Simulation summary

formula  functional  remark  std. dev. over sites of the occupied defect KS level, charge -1 [eV]
hydrogen-occupied oxygen vacancy (one H) in a-In-Ga-Sn-O, metal atomic ratio In:Ga:Sn = 1:1:1  DFT-r2SCAN  a learned potential made the glass; not checked against measurements; leaves out levels buried in the valence band; some of its traps are shallow in r2SCAN, and may ionise in a larger cell  0.49